First-principles data

compound & symmetry & theory & remark & average lattice thermal conductivity of the isotopically pure crystal at room temperature (BTE, r2SCAN+U) [W/m·K] \\
\hline
tetragonal TiTaVO$_6$ & I4$_1$md, tetragonal & r²SCAN+U & without scattering by spins & 3.55 \\